First-principles data

DFT-PBE run on CdMgZn₂Se₂S₂ (space group Cmm2), (1,1) superlattice finished: mean bond length at the S site for 4-fold coordination = 2.458 Å